Simulation summary

[PBE0@PBE] zinc-blende indium phosphide (space group F-43m), +1% biaxial strain parallel to (110): theoretical minimum direct energy gap = 1.817 eV [experiment: unstrained InP (sphalerite, F-43m): band gap 1.35 eV (at Γ)]
[HSE06@PBE] B1 lead sulfide: theoretical minimum direct energy gap = 0.615 eV [experiment: smallest direct gap 0.41 eV (rocksalt, 300 K)]
[DFT-PBE] zinc-blende BeSe (space group F-43m), at 4 GPa: theoretical minimum direct energy gap = 4.742 eV [experiment: BeSe (zincblende, F-43m) at ambient pressure: smallest direct gap 5.5 eV (direct gap at zone centre)]
[MS2] zinc-blende gallium antimonide (space group F-43m), at a pressure of 2 GPa: theoretical minimum direct energy gap = 0.675 eV [experiment: GaSb (sphalerite, F-43m) at ambient pressure: band gap 0.72 eV (at Γ)]